Simulation summary

Calculations on Cs1 In1 O4 Rb1 Y1 (#10) with SevenNet-0 (machine-learned potential) (remark: without LO-TO splitting) yield a top optical phonon of 448 cm⁻¹.
Calculations on Ba1 Co2 F6 (#162) with r²SCAN (remark: without LO-TO splitting) yield a top optical phonon of 450 cm⁻¹.
With GGA-PBEsol, we obtain for ordered CdS<sub>0.6</sub>Te<sub>0.4</sub> (#160) a lowest optical phonon at the zone centre (negative if imaginary) of 21.45 cm⁻¹, a mean lattice thermal conductivity at 300 K of 3.076 W/(m K), a lattice thermal conductivity across the c axis at 300 K of 3.576 W/(m K) and a mean lattice thermal conductivity at 300 K with a single isotope of each element of 3.125 W/(m K).
With r²SCAN, we obtain for As4 Ga2 Sr3 (#12) a theoretical band gap of 0.00 eV.
Calculations on GdAgO2 (R-3m) with GGA-PBEsol yield a largest spin moment on one atom of 6.845 μB.
With TASK, we obtain for Ir2 Mg1 Ta1 (#225) a theoretical band gap of 0.00 eV.
With GGA-PBEsol, we obtain for Er1 Fe2 Si2 (#139) (+2% (001) biaxial strain, out-of-plane dimension fixed) (remark: doubtful) a density of states within about 0.2 eV of the Fermi level of 2.189 states/eV per atom.
With HISS+SOC, we obtain for Al2 As1 In2 N3 (#8) (remark: doubtful) a theoretical smallest direct gap of 0.398 eV.